First-principles data

Crystal & Case & Method & Remark & Result \\
\hline
a-SiO$_{2}$ with 4.1 F/nm² & Mo(CO)6 adsorbed, surface cell area 1.45 nm², p = 10 Pa & transition-state theory on HSE06-D3(BJ)//r2SCAN+rVV10 & not checked against measurements; one patch of a glass that a learned potential made; the slab has a lower form & base-10 logarithm of the equilibrium fractional coverage of the intact adsorbate at 250 °C, without reactions -6.9 \\
otherwise hydrogen-covered silicon (001)-(2×1) surface & reaction Ge2H6(g) → GeH3* + GeH3* (dissociative adsorption; GeH3 goes to the Si atom and GeH3 to the C atom) at the two atoms of one dimer (bare Si and bare C), 2.36 nm² simulation cell & transition-state theory on HSE06-D3(BJ)//r2SCAN+rVV10 & r2SCAN+rVV10 missed its lab check on barriers & base-10 logarithm of the rate constant (s⁻¹) at 800 °C, with the adsorbed state as the initial state 10.0; base-10 logarithm of the rate constant (s⁻¹) at 1000 °C, with the adsorbed state as the initial state 10.4 \\
hydroxylated monoclinic ZrO2(-111), with 4.5 bridging OH per nm² & Zr atom (in C5H6OZr; bonded to O and 5 C, and to 3 O of the surface) of the adsorbed product of the step (O)2Zr(C5H5)(NMe2)* + H2O → (O)2Zr(C5H5)(OH)* + HNMe2 (earlier: ZrCp(NMe2)3 binds at O-H and loses NMe2 as HNMe2, then the grafted group loses NMe2 as HNMe2 to another O-H), coverage 0.75 per nm² & PBEsol ΔSCF on r2SCAN+rVV10 geometries & its lab check passed, but had no case like this; the product may have lower forms; less sure for a transition metal in a compound & zirconium 3d5/2 core-electron binding energy shift (ΔCEBE) from the same level in the substrate -0.20 eV \\
the reaction Ru(CH2CHCHCH2)(CO)3(g) + 11 H2O(g) → Ru(s) + 7 CO2(g) + 14 H2(g) & - & RPBE//rev-vdW-DF2 & this method missed its lab check, putting depositions too far uphill & reaction energy (electronic) 3.35 eV; thermodynamic driving force as ΔG of reaction at 200 °C, each gas at 1 bar -3.46 eV; thermodynamic driving force as ΔG of reaction at 300 °C, each gas at 1 bar -4.37 eV; thermodynamic driving force as ΔG of reaction at 400 °C, each gas at 1 bar -5.31 eV \\
the reaction Mo(CH2CHCHCH2)3(g) + 16/3 O3(g) → Mo(s) + CH2CHCHCH2(g) + 8 CO2(g) + 6 H2(g) & - & ωB97M-V with measured sublimation enthalpies & this method missed its lab check & ΔH_298K for the reaction -44.87 eV \\
amorphous Si$_{36}$N$_{22}$C$_{28}$H$_{54}$ (SiCN:H, [H] = 39 at.%) & reaction Si-C + HF → Si-F + H-C of one molecule with one Si-C bond, minimum over the sampled bonds of this type & PBE0-D3(BJ) on r2SCAN+rVV10 geometries & barely checked against measurements; the glass is a bond-switching model; probably about 0.2 eV too low, to judge by coupled cluster on molecules & TS energy (relative to the isolated molecule and bare glass) 0.33 eV \\
Si2N• center near the Si$_{4}$O$_{5}$N$_{2}$/Si(001) interface & 4.6 Å into the amorphous Si4O5N2 from interface 2, total charge 0, reaction: N-H + H′2 → N-H′ + HH′ & r2SCAN+rVV10 + transition-state theory with a kT/h prefactor & one path at one site in one model; the reactants have a lower arrangement; not checked against measurements & common logarithm of the forward rate coefficient in s⁻¹, with zero-point correction, at 125 °C -24.9; common logarithm of the forward rate coefficient in s⁻¹, with zero-point correction, at 400 °C -9.2 \\
silicon-rich amorphous SiN:H containing 13 at.% hydrogen (modeled as Si$_{52}$N$_{56}$H$_{16}$) & one H2O molecule, at rest in the lowest-energy site of one cell, centered 2.13 Å from the nearest atom of the pristine glass, shortest H–H contact 1.71 Å & r2SCAN+rVV10 & the glass is a bond-switching model; for the intact gas, which may also react with the glass & highest harmonic normal-mode frequency of the gas species with the glass network fixed 3680 cm^-1; rigid-host harmonic frequency ω of guest mode 2 (in descending order of frequency) 3480 cm^-1; rigid-host harmonic frequency ω of guest mode 3 (in descending order of frequency) 1620 cm^-1; 4th highest harmonic normal-mode frequency of the gas species with the glass network fixed 630 cm^-1; 5th highest harmonic normal-mode frequency of the gas species with the glass network fixed 460 cm^-1; 6th highest harmonic normal-mode frequency of the gas species with the glass network fixed 380 cm^-1 \\